PBEsol gives NbCuAl (I4mm, No. 107) a formation energy per atom of -0.23 eV/atom.